Simulation summary

reaction N2H4* → 2 NH2* on Mo(110) precovered with 1.1 PhEt per nm², 1.75 nm² cell, PhEt: ethylbenzene | harmonic transition-state theory on rev-vdW-DF2 (remark: this method missed its lab check on clean surfaces' barriers; any barrier to entering the layer is left out) | decadic logarithm of the reactive sticking coefficient at 300 °C in the absence of blocking by the layer: 0.0
RuO3* → RuO2* + O* on Ru(0001) precovered with 5.9 N/nm², 1.02 nm² of surface per periodic cell | harmonic transition-state theory on optB88-vdW//rev-vdW-DF2 (remark: the same calculation in rev-vdW-DF2 missed its lab check on clean surfaces' barriers; any barrier to entering the layer is left out) | decadic logarithm of the reactive sticking coefficient at 300 °C in the absence of blocking by the layer: 0.0